DFT results

RPBE predicts that GB diffusion of B in fcc Ir, Σ9 (221)[11̄0] symmetric tilt boundary (remark: the same calculation in r2SCAN missed its lab check) has an activation energy including any defect formation (along [1-10]) of 0.28 eV, an activation energy including any defect formation (along [11-4]) of 3.06 eV, an activation energy in the easiest direction minus the bulk's of -1.98 eV and an activation energy in the easiest direction minus the bulk's, plus the segregation energy of -3.54 eV.